r2SCAN+U run on Fe5(PO4)2(P2O7)2 (P21, monoclinic) finished: net magnetic moment = 0.12 μB/atom
r²SCAN run on ScZrAl2 (P4/mmm, tetragonal) finished: net magnetic moment = 0.00 μB/atom
r²SCAN run on WNi8 (I4/mmm, tetragonal) finished: net magnetic moment = 0.18 μB/atom
r2SCAN+U run on MgCoMnF6 (P-31c, trigonal) finished: net magnetic moment = 0.22 μB/atom
r²SCAN run on TaFeRu2 (P4/mmm, tetragonal) finished: net magnetic moment = 0.00 μB/atom
r²SCAN run on YSc3Ru2 (P4/mmm, tetragonal) finished: net magnetic moment = 0.03 μB/atom
r²SCAN run on FeNi6Pt12 (R-3, rhombohedral) finished: net magnetic moment = 0.65 μB/atom
r2SCAN+U run on CaCd2NpO6 (R3) finished: net magnetic moment = 0.10 μB/atom
r²SCAN run on W3Mn20C6 (R-3m, rhombohedral) finished: net magnetic moment = 0.00 μB/atom
r2SCAN+U run on NaCoH2BP2O9 (P21/c, monoclinic) finished: net magnetic moment = 0.19 μB/atom
r²SCAN run on MnSc3Hf3N8 (R-3m, rhombohedral) finished: net magnetic moment = 0.00 μB/atom
r²SCAN run on Ba4PtGa4 (P42/nmc, tetragonal) finished: net magnetic moment = 0.00 μB/atom
r²SCAN run on Pa2AsON (P3m1, trigonal) finished: net magnetic moment = 0.00 μB/atom
r²SCAN run on NiPd (Cmcm, orthorhombic) finished: net magnetic moment = 0.56 μB/atom
r2SCAN+rVV10 run on C15H15MnN5O4 (P-1, triclinic) finished: net magnetic moment = 0.00 μB/atom
r²SCAN run on Li12PuN6 (R-3, rhombohedral) finished: net magnetic moment = 0.00 μB/atom